First-principles data

Task: estimate the r²SCAN-L result for neutral antisite Fr on the Rb sublattice (FrRb) in Ag3Rb2FrSb2 (R-3m) (32-atom cell, chemical potentials of the pure elements) (remark: doubtful: it includes the strain energy of another functional's geometry).
Answer: defect formation energy 0.19 eV

Task: estimate the PET-OMAD-S (machine-learned potential) result for Pd6MgIn (Cmmm).
Answer: shear modulus (Hill average) 46.26 GPa, Young's modulus (Hill average) 126.1 GPa, highest zone-centre vibration of the computed cell 259.7 cm⁻¹, energy of mixing from Pd3In and Pd3Mg in the I4/mmm structure -0.019 meV/atom, Poisson's ratio (Hill average) 0.362 and longitudinal speed of sound in a polycrystal 4.511 km/s

Task: estimate the r2SCAN result for the neutral Te vacancy (VTe) in Mn3Cs2Te4 (Ibam) (36-atom cell, chemical potentials of the pure elements) (remark: not the ground state).
Answer: defect formation energy 3.38 eV

Task: estimate the PBEsol result for GaCuU(10-10) (P63/mmc) (7.9 Å thin film).
Answer: net moment 0.76 μB per atom

Task: estimate the PET-OMat-S (machine-learned potential) result for the neutral N vacancy (VN) in CuIrCa2N (P4/mmm) (30-atom cell, chemical potentials of the pure elements).
Answer: defect formation energy 2.87 eV

Task: estimate the PBEsol result for Fe on the Ir site (FeIr) in Al3Ir (P42/mnm) (substitution level 1/8).
Answer: density of states within about 0.4 eV of the Fermi level 0.272 states/eV per atom

Q: What does r2SCAN give for neutral antisite Ni on the Al sublattice (NiAl) in Al2CuNiIr2Ti2 (P-4m2) (32-atom cell, chemical potentials of the pure elements)?
A: The defect formation energy is 1.77 eV.

Task: estimate the HSE06+D3 result for a freestanding sheet of Sn2ZrSSe5 (Cm) (1-layer).
Answer: theoretical smallest direct gap 1.599 eV

Task: estimate the SevenNet-l3i5 (machine-learned potential) result for TiHfN(001) (C2/m) (4.8 Å thin film).
Answer: surface energy 1.00 J/m²

Q: What does HSE06 give for Ge on the Mo site (GeMo) in 2H-MoTe2 (substitution level 1/8) (remark: doubtful: it includes the strain energy of another functional's geometry)?
A: The substitution energy is 3.76 eV.

Q: What does PBEsol give for the (010) surface of Mg2Cd3Se2Te3 (Imm2) (8.9 Å film)?
A: The theoretical band gap is 1.57 eV.

Q: What does vdW-DF3-opt1 give for CuLaCa2 (P4mm)?
A: The density of states within about 0.2 eV of the Fermi level is 1.277 states/eV per atom and the mean Fermi velocity is 2.151 10⁵ m/s.

Task: estimate the HSE06 result for SrBaLi2Sb2(11-20) (P-3m1) (7.2 Å thin film).
Answer: theoretical band gap 1.28 eV

Q: What does PBEsol give for K2HfHF5 (Amm2)?
A: The static permittivity is 7.8.

Q: What does r²SCAN-L give for Ga3Sc7N2 (Cmmm)?
A: The density of states within about 0.4 eV of the Fermi level is 0.474 states/eV per atom.

Q: What does r2SCAN give for KH4MnO2Cl3 (P-1)?
A: The lattice constant a is 6.392 Å, the lattice constant b is 6.898 Å and the lattice constant c is 9.260 Å.

Q: What does LDA give for the neutral Ni vacancy (VNi) in NiCo2ScC (P4/mmm) (30-atom cell, chemical potentials of the pure elements) (remark: doubtful: it includes the strain energy of another functional's geometry)?
A: The defect formation energy is 0.91 eV.

Q: What does HISS+SOC give for SnCaO3(10-11) (R-3) (9.1 Å thin film)?
A: The theoretical smallest direct gap is 4.671 eV.

Q: What does PET-OMat-S (machine-learned potential) give for Cl on the Te site (ClTe) in IrLa6Te2 (P31m) (substitution level 1/6)?
A: The substitution energy is 0.41 eV.

Q: What does LDA give for a sheet of Hf2SnS6 (P-31m) (1 layer)?
A: The electron affinity is 6.07 eV.

Q: What does mBJ give for Mg4K2Cs2Sb3As (I4mm)?
A: The mean electron mass is 0.34 electron masses.

Q: What does SCAN+rVV10 give for Ga2TeSe (P2/m) (remark: doubtful)?
A: The mean electron mass is 0.16 electron masses.

Task: estimate the r2SCAN result for Sb on the Sn site (SbSn) in Sn2PtSc6 (P31m) (substitution level 1/12).
Answer: density of states within about 0.4 eV of the Fermi level 1.130 states/eV per atom

Q: What does HSE06 give for Y substituting for Ag in φ-AgIn2 (I4/mcm) (12.5% Y)?
A: The density of states within about 0.4 eV of the Fermi level is 0.357 states/eV per atom.

Q: What does LDA give for Ni3CoFe2 (Cmmm)?
A: The net moment is 1.46 μB per atom.

Task: estimate the WC result for In6N5As (P31m) (remark: doubtful: it includes the strain energy of another functional's geometry).
Answer: energy of formation -0.08 eV per atom

Q: What does r2SCAN give for AlPtLa2 (R3m)?
A: The lattice constant a is 4.574 Å, the lattice constant c is 16.93 Å, the density is 8.118 g/cm³, the mean distance to the nearest neighbour is 2.874 Å and the shortest distance between two atoms is 2.651 Å.

Task: estimate the HSE06 result for the neutral O vacancy (VO) in ZnMg3O4 (P-43m) (32-atom cell, chemical potentials of the pure elements) (remark: doubtful: it includes the strain energy of another functional's geometry).
Answer: defect formation energy 5.67 eV

Q: What does r²SCAN-L give for As on the P site (AsP) in Ni4Nb5P4 (P-1) (substitution level 1/8)?
A: The density of states within about 0.4 eV of the Fermi level is 0.500 states/eV per atom.

Q: What does optB88-vdW give for Ir on the Ti site (IrTi) in L12 Al3Ti (Ir doping level: 11.1%)?
A: The density of states within about 0.4 eV of the Fermi level is 0.497 states/eV per atom.

Task: estimate the vdW-DF3-opt1 result for Al3Pd7(110) (C2/m) (15.4 Å thin film).
Answer: theoretical band gap 0.00 eV

Task: estimate the r2SCAN result for neutral interstitial Ge (Ge(i)) in Si5Ge4Sn (Cm) (30-atom cell, chemical potentials of the pure elements).
Answer: defect formation energy 4.12 eV